Calculated properties

* rutile-phase TiO2 containing 2 Y in place of Ti and 1 vacant O site per 12 formula units, energetically most favorable arrangement found, stress-free (P1), referred to the ideal rutile cell with a ≤ b: PBEsol on r2SCAN+rVV10 geometries (remark: not checked against measurements; the rutile cell can't hold a distortion that may lower it) average Born effective charge of O along the a axis -2.69 e, ⟨Z*bb⟩ of O -2.70 e, Born effective charge along c averaged over all O ions -3.11 e
* rutile cell of 8 TiO2 formula units with 1 Ti replaced with La and 1 Li inserted interstitially, energetically most favorable arrangement found, stress-free (P1), referred to the ideal rutile cell with a ≤ b: PBEsol on r2SCAN+rVV10 geometries (remark: not checked against measurements; the rutile cell is partly reconstructed) average Born effective charge of O along the a axis -2.41 e, ⟨Z*bb⟩ of O -2.52 e, Born effective charge along c averaged over all O ions -3.16 e, average Born effective charge of Li along the a axis 1.04 e, ⟨Z*bb⟩ of Li 1.34 e, Born effective charge along c averaged over all Li ions 0.84 e